At the PBEsol+SOC level, a MgRuCoGe(110) slab in No. 216 (6.3 Å slab) (remark: doubtful: it includes the strain energy of another functional's geometry) shows a surface energy of 1.77 J m⁻². According to HISS+SOC, the (010) surface of PtPdTe2Se2 in Pc (6.5 Å film) (remark: doubtful: it includes the strain energy of another functional's geometry) has a surface energy of -0.14 J m⁻². At the HISS level, a K2NaNbSe4(100) slab in No. 121 (12.0 Å slab) (remark: doubtful: it includes the strain energy of another functional's geometry) shows a surface energy of 0.18 J m⁻². At the MACE-MPA-0 (machine-learned potential) level, a BaCaGa(101) slab in No. 129 (17.2 Å slab) shows a surface energy of 0.42 J m⁻². According to vdW-DF3-opt2, an Al2Si2O7(010) slab in No. 12 (8.1 Å slab) (remark: doubtful: it includes the strain energy of another functional's geometry) has a surface energy of 1.43 J m⁻². According to r2SCAN, a CaAu2Al(100) slab in No. 62 (7.5 Å slab) has a surface energy of 1.20 J m⁻². At the LAK level, a Pb2SSe(110) slab in No. 141 (8.5 Å slab) (remark: doubtful: it includes the strain energy of another functional's geometry) shows a surface energy of 0.24 J m⁻². According to PET-OMat-S (machine-learned potential), a Fe2IrAl3(101) slab in No. 123 (11.0 Å slab) has a surface energy of 2.23 J m⁻².